Calculated properties

According to r2SCAN+U, BaCo(AsO4)2 in R-3 has a mean spins with what they induce (Co) of 1 μB.
At the r2SCAN+rVV10 shifted to the HSE06 gap level, ZnSb2 in P43212 shows a refractive index at long wavelengths of 3.51, an electronic permittivity of 12.3, a refractive index at 589 nm of 4.54, a birefringence at long wavelengths of 0.053, a birefringence at 589 nm of 0.161 and an onset of direct absorption at 1 per μm of 1.52 eV.